Calculated properties

We ran r2SCAN on dolomite-type C₂MgO₆Sr and found that its B0 is 90 GPa.
We ran r2SCAN+rVV10 on MgZn2S3 in Cmc21 and found that its B0 is 73 GPa.
We ran r2SCAN on perovskite F₃KNi in Pm3̄m and found that its B0 is 86 GPa. Experiment gives F3KNi (Pm-3m) a bulk modulus of 85.07 GPa (cubic perovskite, 298 K, adiabatic, from single-crystal elastic constants, ultrasonic pulse).
When Mg₇NiO₈ in Fm3̄m is calculated with r2SCAN, the B0 is 173 GPa.
When cubic Laves phase HoRh₂ is calculated with r2SCAN, the B0 is 172 GPa.
When CuGeO₃ in P2₁/c is calculated with r2SCAN+U+rVV10, the B0 is 187 GPa. Measurements on CuGeO3 (Pmma) find a bulk modulus of 40 GPa.
We ran r2SCAN on Au₄Ba₃Ga₄ in Immm and found that its B0 is 55 GPa.
We ran r2SCAN on Ge15TaTe8Se8 in P1 and found that its B0 is 32 GPa.